Calculated properties

Tl3Pm2YSe6 [C2/m]
functional: r2SCAN+rVV10
centroid of the occupied Se 4p PDOS (E_VBM = 0): -2.59 eV

BiCu5S4 [Pmmn]
functional: DFT (r2SCAN)
centroid of the occupied S 3p PDOS (E_VBM = 0): -4.36 eV

KPdUSe3 [Cmcm]
functional: r2SCAN+rVV10
centroid of the occupied U 5f PDOS (E_VBM = 0): -1.00 eV
Se 4p orbital occupancy per atom: 4.4
centroid of the occupied Se 4p PDOS (E_VBM = 0): -3.00 eV

Rb2Cu2ThSe4 [C2/m]
functional: r2SCAN+rVV10
centroid of the occupied Th 5f PDOS (E_VBM = 0): -1.90 eV
Se 4p orbital occupancy per atom: 4.8
centroid of the occupied Se 4p PDOS (E_VBM = 0): -3.03 eV

BaCu2SiSe4 [P3_221]
functional: DFT (r2SCAN)
centroid of the occupied Se 4p PDOS (E_VBM = 0): -3.29 eV

AgPuSnCl6 [P-31c]
functional: r2SCAN+U
centroid of the occupied Sn 5s PDOS (E_VBM = 0): -4.97 eV
Sn 5p orbital occupancy per atom: 1.2
Cl 3p orbital occupancy per atom: 5.4
centroid of the occupied Cl 3p PDOS (E_VBM = 0): -2.98 eV

Ag2B2SeS3 [C2]
functional: DFT (r2SCAN)
centroid of the occupied S 3p PDOS (E_VBM = 0): -3.98 eV

K2Tl3InBr6 [C2/m]
functional: r2SCAN+rVV10
centroid of the occupied In 5s PDOS (E_VBM = 0): -2.52 eV
In 5p orbital occupancy per atom: 0.8
Br 4p orbital occupancy per atom: 5.5
centroid of the occupied Br 4p PDOS (E_VBM = 0): -2.37 eV

KPdPaSe3 [Cmcm]
functional: r2SCAN+rVV10
centroid of the occupied Pa 5f PDOS (E_VBM = 0): -1.57 eV
Se 4p orbital occupancy per atom: 4.4
centroid of the occupied Se 4p PDOS (E_VBM = 0): -3.18 eV

LiBaAlBi2 [I-4m2]
functional: r2SCAN+rVV10
centroid of the occupied Bi 6p PDOS (E_VBM = 0): -2.40 eV

PbMgCdBr6 [P-31c]
functional: r2SCAN+rVV10
centroid of the occupied Br 4p PDOS (E_VBM = 0): -1.62 eV

Ba3EuBr8 [I4/mmm]
functional: r2SCAN+rVV10
centroid of the occupied Br 4p PDOS (E_VBM = 0): -4.35 eV

Cs2GaSb2 [Pnma]
functional: r2SCAN+rVV10
centroid of the occupied Sb 5s PDOS (E_VBM = 0): -8.37 eV
Sb 5p orbital occupancy per atom: 3.9
centroid of the occupied Sb 5p PDOS (E_VBM = 0): -1.46 eV

Ag2InGaTe4 [I-4]
functional: r2SCAN+rVV10
centroid of the occupied Ga 4s PDOS (E_VBM = 0): -7.32 eV
Ga 4p orbital occupancy per atom: 1.9
Te 5s orbital occupancy per atom: 1.7
centroid of the occupied Te 5s PDOS (E_VBM = 0): -11.36 eV
Te 5p orbital occupancy per atom: 4.5
centroid of the occupied Te 5p PDOS (E_VBM = 0): -2.71 eV

YIn2AlSe6 [C2/c]
functional: r2SCAN+rVV10
centroid of the occupied Se 4p PDOS (E_VBM = 0): -2.13 eV

BiAl2Te4 [I4/m]
functional: r2SCAN+rVV10
centroid of the occupied Te 5s PDOS (E_VBM = 0): -10.55 eV
Te 5p orbital occupancy per atom: 4.4
centroid of the occupied Te 5p PDOS (E_VBM = 0): -2.11 eV

URuS3 [Pnma]
functional: DFT (r2SCAN)
centroid of the occupied S 3p PDOS (E_VBM = 0): -4.08 eV

CsPa2Br8 [P-1]
functional: r2SCAN+rVV10
centroid of the occupied Br 4p PDOS (E_VBM = 0): -3.77 eV

RbLuHgTe3 [Cmcm]
functional: r2SCAN+rVV10
centroid of the occupied Hg 5d PDOS (E_VBM = 0): -7.29 eV
Te 5s orbital occupancy per atom: 1.8
centroid of the occupied Te 5s PDOS (E_VBM = 0): -10.88 eV
Te 5p orbital occupancy per atom: 4.8
centroid of the occupied Te 5p PDOS (E_VBM = 0): -2.13 eV

KTl2Cl3 [Immm]
functional: r2SCAN+rVV10
centroid of the occupied Cl 3p PDOS (E_VBM = 0): -1.99 eV

BaGeSe2 [Pmc2_1]
functional: r2SCAN+rVV10
centroid of the occupied Se 4p PDOS (E_VBM = 0): -1.93 eV

Rb2NaTlAs2 [Ibam]
functional: r2SCAN+rVV10
centroid of the occupied As 4s PDOS (E_VBM = 0): -9.55 eV
As 4p orbital occupancy per atom: 4.2
centroid of the occupied As 4p PDOS (E_VBM = 0): -1.26 eV

Cs5SbS4Br2 [Amm2]
functional: r2SCAN+rVV10
centroid of the occupied S 3p PDOS (E_VBM = 0): -0.94 eV
Br 4p orbital occupancy per atom: 5.8
centroid of the occupied Br 4p PDOS (E_VBM = 0): -1.36 eV

K3UTe4 [P2/c]
functional: r2SCAN+rVV10
centroid of the occupied Te 5s PDOS (E_VBM = 0): -9.55 eV
Te 5p orbital occupancy per atom: 4.7
centroid of the occupied Te 5p PDOS (E_VBM = 0): -1.08 eV